Simulation summary

formula & space group & theory & shear modulus μ [GPa] & E [GPa] \\
\hline
NiZn3 & I4/mmm & r2SCAN & 37 & 101 \\
orthorhombic cadmium beryllium telluride Cd4BeTe5 & Imm2 & r2SCAN+rVV10 & 17 & 44 \\